First-principles data

Compound, Symmetry, Theory, Result, experimental value
V2NiF12, P-1, r2SCAN+U+rVV10, V–F nearest-neighbor distance 1.71 angstrom; Ni–F nearest-neighbor distance 1.98 angstrom, -
Ru3Zr3SiP2, P-62m, r²SCAN, average interband dielectric loss factor ε″ over the 800–2500 nm band 24, -
PaTl2Rb3Se6, C2/m, r2SCAN+rVV10, ⟨V_Bader⟩(Rb) 28.7 Å³; ⟨V_Bader⟩(Tl) 26.3 Å³; ⟨V_Bader⟩(Pa) 20.4 Å³; ⟨V_Bader⟩(Se) 36.9 Å³, -
MnLaC2, Amm2, r²SCAN, bulk elastic modulus 125 GPa, -
NaCu4(AsO4)3, C2/c, r2SCAN shifted to the HSE06 gap, RI (long-wavelength limit) 1.86; high-frequency dielectric constant ε∞ 3.47; refractive index at 589 nm 1.91; long-wavelength Δn 0.193; 589 nm birefringence 0.227; Abbe number 24, "NaCu4(AsO4)3 (phase not stated): refractive index 1.92 (at 589 nm, middle principal value)"
NiPo2, P-3m1, r2SCAN+rVV10, theoretical band gap Eg 0.00 eV, -
Ta2NiBa3O9, P-3m1, r2SCAN+U, electron effective mass for density of states calculations 1.2 m_e; 300 K effective density of conduction-band states NC 3.1e+19 per cm³; separation between the lowest conduction band and the next one of the same spin 0.10 eV; mh* 1.3 m_e; density-of-states mass md* for holes 4.1 m_e; valence band effective density of states Nv at 300 K 2.1e+20 per cm³, -
CdPtP2O8, C2/m, r2SCAN shifted to the HSE06 gap, RI (long-wavelength limit) 1.94; high-frequency dielectric constant ε∞ 3.76; refractive index at 589 nm 1.99; long-wavelength Δn 0.089; 589 nm birefringence 0.107; Abbe number 24, -
Mo3W4Ta, Pmmm, r²SCAN, interband part of Im ε(ω) at a photon energy of 0.5 eV 36; interband part of Im ε(ω) at a photon energy of 0.75 eV 29; interband part of Im ε(ω) at a photon energy of 1 eV 29; interband part of Im ε(ω) at a photon energy of 1.25 eV 31; interband part of Im ε(ω) at a photon energy of 1.5 eV 31; interband part of Im ε(ω) at a photon energy of 2 eV 26, -
Rb2KCoF6, C2/m, r2SCAN+U, Co–F nearest-neighbor distance 1.91 angstrom; K–F nearest-neighbor distance 2.52 angstrom; Rb–F nearest-neighbor distance 2.88 angstrom, -
Au12Cu6Ge, R-3, r²SCAN, D(EF) 0.28 per eV per atom, -
C11H16BNO4, P21, r2SCAN+rVV10, me*[100] 1.3 m_e; electron effective mass along the b axis 3.3 m_e, -